{"compound": "Ag3BiTe4", "space_group": "P-1, triclinic", "method": "r2SCANh", "calculated direct band gap [eV]": 0.65, "theoretical density [g cm⁻³]": 7.70, "signed distance to the hull of all other phases (positive above) [meV atom⁻¹]": 43}
{"compound": "CuCd2GaTe4", "space_group": "I-4, tetragonal", "method": "HSE06", "calculated direct band gap [eV]": 1.31, "calculated band gap including spin-orbit coupling [eV]": 1.05}
{"compound": "TaVO4", "space_group": "I41md", "method": "HSE06", "calculated direct band gap [eV]": 2.85, "theoretical density [g cm⁻³]": 7.42, "signed distance to the hull of all other phases (positive above) [meV atom⁻¹]": -39}
{"compound": "Sc3MoN4", "space_group": "P2/c, monoclinic", "method": "r2SCANh", "calculated direct band gap [eV]": 1.45, "theoretical density [g cm⁻³]": 5.46, "signed distance to the hull of all other phases (positive above) [meV atom⁻¹]": -15}